{"compound": "WSe2(0001) (P6_3/mmc)/BaSi2O5(100) (Pnma) stack", "method": "r2SCAN+rVV10", "work of separation (WoS) [J/m^2]": 0.260, "shortest interfacial contact distance [Å]": 3.45, "interfacial dipole shift [eV]": 0.260}